{"formula": "titanium(IV) telluride", "sg": "P6_3/mmc", "xc": "r2SCAN+rVV10", "lowest Γ-point phonon frequency excluding acoustic modes (imaginary reported as negative) [cm⁻¹]": 25.91}